CoAsS [Pmn2_1, no. 31], (110) slab by r²SCAN -> adsorption energy of whole NH3 in r2SCAN -1.09 eV
GdMg2Ir [Cmcm, no. 63] by r2SCAN+rVV10 -> bulk modulus 75 GPa
V12CuGe3 [Pmmm] by GGA-PBEsol -> energy of formation -0.27 eV per atom
In3GaAl8Sb12 [P1], (231) surface by r²SCAN -> surface energy 0.58 J/m²
pyrochlore Tb2Zr2O7 by HSE -> energy of formation -3.63 eV per atom
MgZn4Te5 [P3m1, no. 156], antimony substitutional on tellurium by the study of a defect (r2SCAN+rVV10, along one configuration coordinate) -> width of the defect's emission band at half its height, at 300 K 0.34 eV, defect's Huang-Rhys factor 18.0
Tl3HoSe3 [P21/m] by r2SCAN+rVV10 -> volume 31.0 Å³ per atom
TiCrC2 [R-3m, no. 166] by r2SCAN+rVV10 -> density 5.50 g/cm³, energy above competing phases 65 meV/atom, cohesive energy 6.48 eV/atom, states at Fermi level 0.38 per eV per atom